DFT results

According to RPBE//rev-vdW-DF2, the reaction Ir(CH2CHCHCH2)(Cp)* → Ir(CH2CHCCH2)(Cp)* + H* on Ir(111) precovered with 1.9 (Cp) per nm² (1.61 nm² cell) (remark: the layer has a lower arrangement that the search missed; any barrier to entering the layer is left out) has a transition-state energy referenced to the vapor-phase reactant of 1.21 eV.
At the RPBE//rev-vdW-DF2 level, the reaction SiH2I2* → SiHI2* + H* on Si-terminated C54-TiSi2(111) precovered with 15.4 F per nm² (1.36 nm² cell) (remark: the layer has a lower arrangement that the search missed; the surface itself rearranges; counts from the reactant's rearranged layer; the top may be too high, as its layer is in a higher form than the reactant's; may include a further rebuilding of the surface) shows a transition-state energy referenced to the vapor-phase reactant of 1.56 eV.
According to optB88-vdW//rev-vdW-DF2, the reaction H2O2* → 2 OH* on Rh(111) precovered with 3.0 CH2CHCH2 per nm² (1.01 nm² cell) (remark: the same calculation in rev-vdW-DF2 missed its lab check on clean surfaces' barriers; any barrier to entering the layer is left out) has a transition-state energy referenced to the vapor-phase reactant of -0.61 eV.
At the RPBE//rev-vdW-DF2 level, the reaction Pt(CH3)3(Cp)* → Pt(CH3)2(Cp)* + CH3* on Pt(111) shows a transition-state energy referenced to the vapor-phase reactant of 1.73 eV.
According to RPBE//rev-vdW-DF2, the reaction CH3OH* → CH3* + OH* on Mo(321) precovered with 1.2 C6H6 per nm² (1.67 nm² cell) (remark: any barrier to entering the layer is left out) has a transition-state energy referenced to the vapor-phase reactant of 0.41 eV.
At the rev-vdW-DF2 level, the reaction Ru(cymene)(tmm)* → Ru(cyclo[C(C(CH3)2)CHCHC(CH3)CHCH])(tmm)* + H* on Ru(0001) precovered with 7.5 CO per nm² (1.59 nm² cell, cymene: p-cymene, tmm: trimethylenemethane) (remark: this method missed its lab check on clean surfaces' barriers; the barrier may be far too high, as the path may not begin at the reactant's lowest pose; any barrier to entering the layer is left out) shows a transition-state energy referenced to the vapor-phase reactant of -0.98 eV.
According to RPBE//rev-vdW-DF2, the surface reaction CH3CCH(ads) → CH3CC(ads) + H(ads) on Al/Ni-terminated NiAl(110) initially covered with Al(CH3) at 5.3 per nm² (0.94 nm² cell) (remark: the layer rearranges into a higher form than its reference, and a lower one may exist; any barrier to entering the layer is left out) has a transition-state energy referenced to the vapor-phase reactant of 1.14 eV.
At the RPBE//rev-vdW-DF2 level, the reaction Ru(dmbd)(CO)3* → Ru(dmbd)(CO)2* + CO* on Al-terminated RuAl(100) precovered with 22.3 Ru per nm² (1.61 nm² cell, dmbd: 2,3-dimethylbutadiene) (remark: the search may have missed a lower arrangement of the layer) shows a transition-state energy referenced to the vapor-phase reactant of -2.66 eV.